Computed values

crystal  space group  case  theory  lowest optical-branch frequency at the BZ center (negative for an imaginary mode) [cm^-1]
Pt₄AgZnIn₂  P4/mmm, No. 123  -  PET-OMat-S (machine-learned potential)  60.66
Si₂CGe  P3m1, No. 156  -1.2% [0001] uniaxial strain  DFT-LDA  111.5
Cu3Te2Se  P-6m2  -  SevenNet-l3i5 (machine-learned potential)  -34.20
sphalerite-type CdTe  -  +2% equibiaxial strain in (111)  PET-MAD-S 1.6+D3(BJ) (machine-learned potential)  133.4